| Crystal | Space group | Case | Method | Typical distance from In to the nearest In [Å] | Typical distance from In to the nearest Ta [Å] | Typical distance from Ta to the nearest Ta [Å] |
|---|---|---|---|---|---|---|
| Ta | Im-3m | randomly placed In atoms on Ta sites, 3.0 per 100 lattice sites | GGA-PBEsol | 4.75 | 2.91 | 2.80 |